Computed values

formula & symmetry & system & functional & remark & mean dopant–neighbour distance over the 10 closest atoms [Å] \\
\hline
Y5Si3 & No. 69 & Si-site Ge (Ge_Si) (10-fold site), 1 in every 12 substituted & DFT-r2SCAN & doubtful: the cells may differ in a second way, such as a distortion that only some of them made, so their differences needn't come from the stated change & 3.223 \\